DFT results

CoPt4Ni4 [I4/mmm], (100) surface, 15.8 Å film | r2SCAN meta-GGA | near-Fermi-level density of states (DOS, window half-width ≈ 0.2 eV): 0.931 states/eV per atom | spin polarisation in the vicinity of the Fermi level: -61.59 % | maximum spin magnetic moment on a single atom: 2.226 μ_B
ordered RhIn0.2Al0.8 [P4/mmm, no. 123] | vdW-DF3-opt2 | near-Fermi-level density of states (DOS, window half-width ≈ 0.2 eV): 0.282 states/eV per atom
Co7Cu [Imm2], (100) surface, 4.9 Å film | DFT (PBEsol) | near-Fermi-level density of states (DOS, window half-width ≈ 0.2 eV): 1.157 states/eV per atom | spin polarisation in the vicinity of the Fermi level: -73.61 % | maximum spin magnetic moment on a single atom: 1.906 μ_B
Ca2Cu3O5 [Cmmm, no. 65], (100) face, 7.7 Å film | WC | near-Fermi-level density of states (DOS, window half-width ≈ 0.2 eV): 0.637 states/eV per atom
ScPdAg [Cmcm, no. 63], (001) face, 10.7 Å film | DFT (PBEsol) | near-Fermi-level density of states (DOS, window half-width ≈ 0.2 eV): 0.572 states/eV per atom
Ca2MgAg3 [P-3m1, no. 164], (10-10) face, 8.7 Å film | HSEsol (remark: doubtful) | near-Fermi-level density of states (DOS, window half-width ≈ 0.2 eV): 0.489 states/eV per atom
LuSn2, (001) film, about 8 Å thick | DFT (PBEsol) | near-Fermi-level density of states (DOS, window half-width ≈ 0.2 eV): 0.516 states/eV per atom
La3Pt2Cu4, slab cut parallel to the (001) plane, about 8 Å thick ({10-11} on the underlying hexagonal axes), with Au for the outermost Cu | MVS | near-Fermi-level density of states (DOS, window half-width ≈ 0.2 eV): 0.516 states/eV per atom
ScSbTe [Pnma, no. 62], (100) face, 15.0 Å film | HSE06 hybrid DFT | near-Fermi-level density of states (DOS, window half-width ≈ 0.2 eV): 0.216 states/eV per atom
Nb2CuCS2 [P3m1, no. 156], (11-20) face, 6.6 Å film | r2SCAN meta-GGA | near-Fermi-level density of states (DOS, window half-width ≈ 0.2 eV): 0.270 states/eV per atom
NbAuAl [P-6m2, no. 187], (11-20) face, 10.9 Å film | HSE12s | near-Fermi-level density of states (DOS, window half-width ≈ 0.2 eV): 0.389 states/eV per atom
NiAlNO [P4/nmm, no. 129], (101) face, 9.4 Å film | HSE06 hybrid DFT | near-Fermi-level density of states (DOS, window half-width ≈ 0.2 eV): 0.120 states/eV per atom
Rh, (001) film, about 9 Å thick | DFT-LDA | near-Fermi-level density of states (DOS, window half-width ≈ 0.2 eV): 1.523 states/eV per atom
Ru2IrO6 [P-3m1, no. 164], (0001) face, 8.2 Å film | DFT-LDA | near-Fermi-level density of states (DOS, window half-width ≈ 0.2 eV): 0.370 states/eV per atom
Pd4AuIn [C2/m, no. 12], (100) face, 8.4 Å film | HISS | near-Fermi-level density of states (DOS, window half-width ≈ 0.2 eV): 0.296 states/eV per atom
CrRu2 [C2/m, no. 12], (100) face, 9.3 Å film | HSE06 hybrid DFT | near-Fermi-level density of states (DOS, window half-width ≈ 0.2 eV): 0.756 states/eV per atom
V3Mo [Cmcm, no. 63] | OFR2 | near-Fermi-level density of states (DOS, window half-width ≈ 0.2 eV): 1.357 states/eV per atom
Pt7AlGe2 [I4/mmm, no. 139] | DFT-LDA | near-Fermi-level density of states (DOS, window half-width ≈ 0.2 eV): 0.442 states/eV per atom
BaAg2 [P6/mmm, no. 191] | HSE06 hybrid DFT | near-Fermi-level density of states (DOS, window half-width ≈ 0.2 eV): 0.348 states/eV per atom | average band velocity magnitude at E_F: 6.705 10⁵ m/s
Y3CoTe [P21/m, no. 11] | HISS+SOC | near-Fermi-level density of states (DOS, window half-width ≈ 0.2 eV): 0.460 states/eV per atom
Y5Ru4Ni [P4/mmm], (101) surface, 6.6 Å film | DFT-LDA | near-Fermi-level density of states (DOS, window half-width ≈ 0.2 eV): 1.018 states/eV per atom
Fe3Co2Pd [P4/mmm, no. 123], (110) face, 7.7 Å film | HSE06 hybrid DFT | near-Fermi-level density of states (DOS, window half-width ≈ 0.2 eV): 0.220 states/eV per atom | spin polarisation in the vicinity of the Fermi level: 2.70 % | maximum spin magnetic moment on a single atom: 3.453 μ_B
La5Ga2 [Ibam], (110) surface, 14.0 Å film | HSE06 hybrid DFT | near-Fermi-level density of states (DOS, window half-width ≈ 0.2 eV): 0.871 states/eV per atom
MgY4In3 [I4/mmm, no. 139], (100) face, 7.9 Å film | DFT (PBEsol) | near-Fermi-level density of states (DOS, window half-width ≈ 0.2 eV): 1.126 states/eV per atom